DFT results

With r2SCAN+rVV10, we obtain for tetragonal BaBi4O6Cl2 (No. 139) a formation energy of -1.63 eV per atom.
Calculations on monoclinic K5HfTe3Cl3 (No. 11) with r2SCAN+rVV10 yield a formation energy of -1.69 eV per atom.
With r²SCAN, we obtain for tetragonal CaDyAlO4 (No. 107) a formation energy of -3.53 eV per atom.
Experimentally, HoAs (Fm-3m) has a formation enthalpy of -72 kcal/mol (298 K). With r²SCAN, we obtain for B1 HoAs a formation energy of -1.81 eV per atom.
With r2SCAN+rVV10, we obtain for GaPSeS3 (P21/c) a formation energy of -0.47 eV per atom.
Calculations on KSnSb (P63mc) with r2SCAN+rVV10 yield a formation energy of -0.43 eV per atom.
With r²SCAN, we obtain for orthorhombic PtBeGe (No. 20) a formation energy of -0.36 eV per atom.
Calculations on trigonal SrCaN (No. 164) with r²SCAN yield a formation energy of -0.77 eV per atom.